Q: What does HSE06 give for a vacancy of Ti in rutile TiO2 (space group P42/mnm) (charge -1, spin 1/2, about C1 symmetry, nucleus: O with 3 Ti at 1.95 to 1.97 Å, 3.45 Å from the atom with the most spin) (remark: this charge is never the stable one; the state is in doubt)?
A: The p-orbital spin population in the atom's PAW sphere is 0.015 electrons.

Q: What does HSE06 give for an As–H defect pair (As$_{\mathrm{Si}}$–H$_{\mathrm{i}}$) in α-quartz O$_2$Si (charge -1, spin 1/2, about C1 symmetry, nucleus: O with 1 H at 0.97 Å and 1 Si at 1.60 Å, 3.01 Å from the atom with the most spin) (remark: this charge is never the stable one)?
A: The p-orbital spin population in the atom's PAW sphere is 0.008 electrons.

Q: What does HSE06 give for interstitial Zr in monoclinic ZrO2 (space group P21/c) (charge -1, spin 1/2, about C1 symmetry, nucleus: O with 5 Zr at 2.12 to 2.34 Å, 4.71 Å from the atom with the most spin)?
A: The p-orbital spin population in the atom's PAW sphere is 0.004 electrons.

Q: What does HSE06 give for Cr replacing Si in beta-N$_4$Si$_3$ (space group P6$_3$/m) (charge +1, spin 1/2, about Cs symmetry, nucleus: N with 2 Si at 1.76 to 1.77 Å and 1 Cr at 1.77 Å, 1.77 Å from the atom with the most spin, mean of 3 alike)?
A: The p-orbital spin population in the atom's PAW sphere is -0.061 electrons.

Q: What does HSE06 give for B on Si's site in Si2N2O (space group Cmc21) (charge 0, spin 1/2, about C1 symmetry, nucleus: N with 3 Si at 1.71 to 1.75 Å, 2.83 Å from the atom with the most spin)?
A: The p-orbital spin population in the atom's PAW sphere is 0.023 electrons.

Task: estimate the HSE06 result for interstitial N in OZn (charge +1, spin 1, about Cs symmetry, nucleus: O with 1 N at 1.25 Å and 2 Zn at 2.11 to 2.13 Å, 1.25 Å from the atom with the most spin).
Answer: p-orbital spin population in the atom's PAW sphere 0.470 electrons

Q: What does HSE06 give for N replacing O in HfO$_2$ (space group Pca2$_1$) (charge 0, spin 1/2, on the O site with 3 Hf at a mean 2.10 Å, about C1 symmetry, nucleus: O with 3 Hf at 2.03 to 2.14 Å, 2.81 Å from the atom with the most spin) (remark: the electron may be partly the host's own)?
A: The p-orbital spin population in the atom's PAW sphere is 0.019 electrons.

Q: What does HSE06 give for an Al–vacancy defect pair (Al$_{\mathrm{Ga}}$–V$_{\mathrm{Ga}}$) in GaN (charge 0, spin 3/2, about Cs symmetry, nucleus: N with 1 Al at 1.87 Å and 2 Ga at 1.92 Å, 3.51 Å from the atom with the most spin)?
A: The p-orbital spin population in the atom's PAW sphere is 0.399 electrons.

Task: estimate the HSE06 result for an Al–vacancy defect pair (Al$_{\mathrm{Hf}}$–V$_{\mathrm{O}}$) in HfO$_4$Zr (space group Pc) (polar orthorhombic phase, Hf and Zr in alternate (001) planes, charge 0, spin 1/2, on the O site with 2 Hf and 2 Zr at a mean 2.19 Å, about C1 symmetry, nucleus: O with 1 Al at 2.01 Å, 2 Zr at 2.19 to 2.46 Å and 1 Hf at 2.21 Å, 2.21 Å from the atom with the most spin).
Answer: p-orbital spin population in the atom's PAW sphere 0.008 electrons

Q: What does HSE06 give for Al on Zn's site next to a vacancy of In in InGaZnO4 (space group P2/m) (Ga and Zn ordered in rows, charge -1, spin 1/2, on the In site with 6 O at a mean 2.19 Å, about Cs symmetry, nucleus: O with 1 Zn at 2.02 Å and 2 In at 2.22 to 2.23 Å, with the most spin)?
A: The p-orbital spin population in the atom's PAW sphere is 0.725 electrons.

Q: What does HSE06 give for interstitial O in AlN (charge -1, spin 1/2, about Cs symmetry, nucleus: N with 4 Al at 1.77 to 2.05 Å and 1 O at 2.03 Å, with the most spin) (remark: this charge is never the stable one)?
A: The p-orbital spin population in the atom's PAW sphere is 0.433 electrons.

Q: What does HSE06 give for a native O interstitial in sapphire (Al$_2$O$_3$) (charge -1, spin 1/2, about C2 symmetry, nucleus: O with 3 Al at 1.84 to 1.99 Å and 1 O at 1.86 Å, part of the defect and with the most spin, mean of 2 alike) (remark: this charge is never the stable one)?
A: The p-orbital spin population in the atom's PAW sphere is 0.416 electrons.